## YZrTe2 [P-3m1]
r²SCAN+rVV10 results
remark: the crystal is unstable
−ΔE for reaction with Mg(s): 1.92 eV per Mg atom

## Sc2AlO [P63/mmc]
DFT-r2SCAN results
remark: the crystal is unstable
−ΔE for reaction with Mg(s): 0.01 eV per Mg atom

## MgHf2N2 [P-3m1]
vdW-DF-cx results
remark: the crystal is unstable
−ΔE for reaction with Mg(s): 0.18 eV per Mg atom

## Ba₃BrN₂Th [R3m, rhombohedral]
r²SCAN+rVV10 results
remark: the crystal is unstable
−ΔE for reaction with Mg(s): 0.65 eV per Mg atom

## In₂NSc₆ [Fm3̄m, cubic]
DFT-r2SCAN results
remark: the crystal is unstable
−ΔE for reaction with Mg(s): 0.11 eV per Mg atom

## OSi₃Zr₅ [P6₃/mcm, hexagonal]
DFT-r2SCAN results
remark: the crystal is unstable
−ΔE for reaction with Mg(s): 0.66 eV per Mg atom

## Hf₄Ni₂O [Fd3̄m, cubic]
DFT-r2SCAN results
remark: the crystal is unstable
−ΔE for reaction with Mg(s): 0.39 eV per Mg atom

## C₂Te₃Y₅ [P6₃/mmc, hexagonal]
r²SCAN+rVV10 results
remark: the crystal is unstable
−ΔE for reaction with Mg(s): 0.07 eV per Mg atom

## Ru₂Si₂Y [I4/mmm, tetragonal]
DFT-r2SCAN results
−ΔE for reaction with Mg(s): 0.00 eV per Mg atom
relative mass increase Δm/m0 for the first Mg uptake step: 0.0 %

## eta-carbide-type Cu₂OTi₄
DFT-r2SCAN results
−ΔE for reaction with Mg(s): 0.00 eV per Mg atom
relative mass increase Δm/m0 for the first Mg uptake step: 0.0 %

## KYC3 [Pmmn]
DFT-r2SCAN results
remark: the crystal is unstable
−ΔE for reaction with Mg(s): 0.01 eV per Mg atom